Compound & Space group & Functional & Result \\
\hline
Sr3Nb4O12 & Im-3 & r2SCAN & elastic constant (C11) 369 GPa; elastic constant (C12) 92.6 GPa; elastic constant (C44) 87.4 GPa \\
intermetallic Nb2W2Mo3 & C2/m & r2SCAN & elastic constant (C46) -0.9 GPa \\
strontium vanadium fluoride (Sr2VF6) & P2_1/c & r²SCAN+U & elastic constant (C44) 29.4 GPa; elastic constant (C55) 20.5 GPa; elastic constant (C66) 32.7 GPa; elastic constant (C15) 2.4 GPa; elastic constant (C25) -1.1 GPa; elastic constant (C35) 6.1 GPa \\
BaLa2FeN4 & Cmcm & r2SCAN & elastic constant (C11) 188 GPa; elastic constant (C12) 54.5 GPa; elastic constant (C13) 55.5 GPa; elastic constant (C22) 147 GPa; elastic constant (C23) 69.6 GPa; elastic constant (C33) 205 GPa \\
β-BaP2O6 & - & r2SCAN & elastic constant (C44) 15.4 GPa; elastic constant (C55) 29.8 GPa; elastic constant (C66) 26.7 GPa \\
intermetallic Cu6InAl6 & Immm & r2SCAN & elastic constant (C11) 171 GPa; elastic constant (C12) 81.4 GPa; elastic constant (C13) 82.3 GPa; elastic constant (C22) 183 GPa; elastic constant (C23) 91.3 GPa; elastic constant (C33) 164 GPa \\
platinum gallium silicide (Pt6Ga8Si) & R-3 & r2SCAN & elastic constant (C15) 2.2 GPa \\
intermetallic BaSrSn3 & Cmcm & r2SCAN & elastic constant (C44) 6.9 GPa; elastic constant (C55) 27.5 GPa; elastic constant (C66) 13.5 GPa \\
silver scandium sulfide (AgScS2) & P3m1 & r2SCAN & elastic constant (C11) 114 GPa; elastic constant (C12) 47.1 GPa; elastic constant (C13) 55.3 GPa; elastic constant (C33) 123 GPa; elastic constant (C44) 10.2 GPa; elastic constant (C14) 0.1 GPa \\
AgCuGeSe3 & Cc & r2SCAN & elastic constant (C11) 92.8 GPa; elastic constant (C12) 44.8 GPa; elastic constant (C13) 38.1 GPa; elastic constant (C22) 101 GPa; elastic constant (C23) 40.4 GPa; elastic constant (C33) 91.5 GPa \\
yttrium molybdenum oxide (Y2Mo3O12) & C2/c & r2SCAN & elastic constant (C46) -0.5 GPa \\
barium zirconium vanadium oxide (Ba3Zr2VO9) & C2/m & r²SCAN+U & elastic constant (C11) 304 GPa; elastic constant (C12) 92.3 GPa; elastic constant (C13) 102 GPa; elastic constant (C22) 290 GPa; elastic constant (C23) 89.8 GPa; elastic constant (C33) 290 GPa \\
Y2Co2SnGeC & Cm & r2SCAN & elastic constant (C44) 83.8 GPa; elastic constant (C55) 51.9 GPa; elastic constant (C66) 52.6 GPa; elastic constant (C15) 3.6 GPa; elastic constant (C25) 11.0 GPa; elastic constant (C35) -12.4 GPa \\
CaAs2 & Pnma & r2SCAN & elastic constant (C44) 39.4 GPa; elastic constant (C55) 26.2 GPa; elastic constant (C66) 35.8 GPa \\
intermetallic FeIr2Cu & R-3m & r2SCAN & elastic constant (C11) 451 GPa; elastic constant (C12) 151 GPa; elastic constant (C13) 151 GPa; elastic constant (C33) 431 GPa; elastic constant (C44) 87.1 GPa; elastic constant (C14) 28.8 GPa \\
intermetallic Y4Ni3Zn & Pmm2 & r2SCAN & elastic constant (C11) 88.6 GPa; elastic constant (C12) 61.4 GPa; elastic constant (C13) 63.6 GPa; elastic constant (C22) 107 GPa; elastic constant (C23) 71.2 GPa; elastic constant (C33) 92.0 GPa \\